Calculated properties

compound	system	functional	remark	adiabatic ionization energy [eV]
gaseous Mn(CF3)(CO)4	name: tetracarbonyl(trifluoromethyl)manganese	ωB97M-V//ωB97X-D3(BJ)	not checked against measurements; far from the other functionals; a ground state's spin is unsure	8.23